Computed values

| formula | symmetry | functional | remark | result | measured |
|---|---|---|---|---|---|
| Ne | Pm-3n | HSE06+D3 | doubtful: two programs disagree under rVV10 | crystallographic density Dx 1.744 g/cm3; average nearest-neighbour interatomic distance 2.757 Å; cell parameter a 5.356 Å; avg. 1NN shell distance (Ne site) 3.086 Å | Ne (solid, Fm-3m): density 1.51 g/cm³ (solid) |
| Al2BNP2 | #8 | DFT-PBEsol | - | crystallographic density Dx 2.815 g/cm3; average nearest-neighbour interatomic distance 1.843 Å; cell parameter a 11.19 Å; unit-cell parameter b 3.356 Å; length of lattice vector c 4.861 Å; conventional unit cell angle β 114.6 degrees | - |
| BaMg4Ga2Si | P4/mmm | DFT (r2SCAN) | - | crystallographic density Dx 3.489 g/cm3; average nearest-neighbour interatomic distance 2.811 Å; cell parameter a 4.609 Å; length of lattice vector c 9.008 Å; average of the 5 shortest interatomic distances from the Ga site 2.776 Å | - |
| PbZnAg2Te4 | #121 | DFT (r2SCAN) | - | crystallographic density Dx 6.279 g/cm3; average nearest-neighbour interatomic distance 2.721 Å; cell parameter a 6.379 Å; length of lattice vector c 12.98 Å; average of the 4 shortest interatomic distances from the Zn site 2.660 Å | - |
| BeMgCd4S2Se4 | #8 | hybrid DFT (HSE06) | - | crystallographic density Dx 4.741 g/cm3; average nearest-neighbour interatomic distance 2.434 Å; cell parameter a 21.49 Å; unit-cell parameter b 4.131 Å; length of lattice vector c 7.212 Å; conventional unit cell angle β 109.2 degrees | - |
| PbBr2 | #225 | DFT (r2SCAN) | - | crystallographic density Dx 6.094 g/cm3; average nearest-neighbour interatomic distance 3.191 Å; cell parameter a 7.368 Å; average of the 8 shortest interatomic distances from the Pb site 3.191 Å | PbBr2 (Pnma): density 6.66 g/cm³ (298 K) |
| PdCu2V | #139 | DFT (r2SCAN) | - | crystallographic density Dx 9.272 g/cm3; average nearest-neighbour interatomic distance 2.591 Å; cell parameter a 3.665 Å; length of lattice vector c 15.17 Å; Cu–neighbour distance averaged over the 12 closest atoms 2.611 Å; Pd–neighbour distance averaged over the 12 closest atoms 2.622 Å | - |
| WScBaNaO6 | #216 | DFT-PBEsol | - | crystallographic density Dx 6.208 g/cm3; average nearest-neighbour interatomic distance 2.126 Å; cell parameter a 8.036 Å; average of the 6 shortest interatomic distances from the Sc site 2.091 Å | - |